Simulation summary

At the HSE06 level, the (11-20) facet of dicalcium nitride hydride (Ca2NH) (space group R-3m) (slab thickness = 10.6 Å) shows a surface energy per unit area of 1.2 J m-2. According to r2SCAN, a V(Se)^× center (next to 3 Sb) in a sheet of InSbSSe2 (calculated in a cell of 35 atoms) (remark: doubtful) has a valence band maximum below the vacuum level of 5.4 eV. According to r²SCAN+rVV10, Ti4Co3IrAs4 (space group P-43m) has an electron effective mass m* of 2.01 m0. At the r2SCAN level, a Bi(Sn) center in Zn2SnSiN4 (space group I-4) (1 out of 5) shows a unit-cell edge length a of 4.604 Å, a cell parameter along the c axis of 9.001 Å, an average distance from the impurity site to the 4 nearest atoms of 2.212 Å and a relative change in mean atomic volume of 1.407 %. At the HISS level, a neutral Ga vacancy (11-fold site) in Mn3Ga4 (space group R-3m) (28-atom cell) shows a D(E) averaged from about 0.4 eV below to about 0.4 eV above E_F of 0.271 states/eV per atom, a spin polarisation near the Fermi level of -13.55 %, a total spin moment m_s of the cell of 44.22 μB and a largest on-site spin moment of 4.018 μB. At the HSE06 level, a TiTa(001) slab (space group P4/nmm) (slab thickness = 19.3 Å) shows a calculated band gap of 0.0 eV. According to r2SCAN, a Ge(Pb)^× center in Sr2PbGe2 (space group Cmmm) (calculated in a cell of 30 atoms) has a maximum host-atom displacement Δr_max of 0.236 Å. According to GAM, a neutral In vacancy (next to 1 Ga and 3 S) in InGaSSe (space group R3m) (32-atom cell) (remark: doubtful: the moment doesn't fit the electron count, so bands are partly filled on this k-mesh) has a total spin moment m_s of the cell of 0.833 μB and a largest on-site spin moment of 0.116 μB. At the MGGAC level, a sheet of BiSbSeTe2 (remark: doubtful) shows a valence band maximum below the vacuum level of 5.5 eV. At the PBEsol level, a neutral O interstitial in Ni7Zn (space group Fm-3m) (32-atom cell) (remark: doubtful) shows a total spin moment m_s of the cell of 12.47 μB. At the optB88-vdW level, a Ga(Sn) center in SnGe5 (space group P21/m) (1 out of 8) (remark: doubtful: it includes the strain energy of another functional's geometry) shows a substitution energy E_sub of -0.2 eV. According to HSE06, a slab model of the (001) surface of Pd4Au3 (approx. thickness: 10 Å, orientation: {110} (parent cubic basis), substitution: Pt for outermost Pd) has a calculated band gap of 0.0 eV. At the LDA level, a Cl(O) center (site 7 of 7) in calcium manganese diphosphate (CaMnP2O7) (space group P-1) (1 out of 28) shows a total spin moment m_s of the cell of 19 μB and a largest on-site spin moment of 4.816 μB. According to DD-r²SCANH, a S(Cl) center (site 2 of 3) in YBiCl6 (space group C2) (1 out of 24) has a calculated energy gap between occupied and unoccupied states of 3.495 eV, a total spin moment m_s of the cell of 1 μB and a largest on-site spin moment of 0.776 μB. At the r2SCAN level, a BaPtAl2(11-20) slab (space group R3m) (slab thickness = 4.4 Å) shows a surface energy per unit area of 0.9 J m-2. At the TM level, YGe (space group Pnma) shows a calculated band gap of 0.0 eV. Measurements on YGe (Cmcm) find a band gap of 0 eV (metallic, no gap). At the PBEsol level, a V(Na)^× center (site 1 of 3) in disodium sulfite (Na2SO3) (space group P-3) (calculated in a cell of 36 atoms) shows a total spin moment m_s of the cell of 1 μB and a largest on-site spin moment of 0.032 μB. According to r2SCAN, a LaNiCu2(11-20) slab (space group R3m) (slab thickness = 8.2 Å) has an avg. NN distance r_NN of 2.461 Å, a vertical distance between the film's topmost and bottommost nuclei of 6.482 Å and a min. internuclear distance of 2.350 Å. At the PBEsol level, a Ba3CaMg(001) slab (space group Cmcm) (slab thickness = 12.5 Å) shows an electron work function of 2.5 eV. According to HSEsol, a Ti3Ru(010) slab (space group Immm) (slab thickness = 8.9 Å) (remark: doubtful: it includes the strain energy of another functional's geometry) has a surface energy per unit area of 2.4 J m-2. According to HSE06, Fr2NaTlCl6 (space group Fm-3m) (remark: doubtful) has a calculated largest gap near E_F of 3.109 eV. At the PBEsol level, a Fe8Ni(100) slab (space group I4/mmm) (slab thickness = 8.4 Å) shows a D(E) averaged from about 0.2 eV below to about 0.2 eV above E_F of 1.377 states/eV per atom, a spin polarisation near the Fermi level of -47.64 % and a largest on-site spin moment of 2.920 μB. According to HLE17, Mg2Rh3Si (space group Cmmm) has a D(E) averaged from about 0.4 eV below to about 0.4 eV above E_F of 0.240 states/eV per atom. According to rMS-RPBEl, a N(Se) center (next to 3 Mg and 3 Sc) in MgScSe2 (space group P-3m1) (1 out of 18) has a D(E) averaged from about 0.4 eV below to about 0.4 eV above E_F of 0.315 states/eV per atom.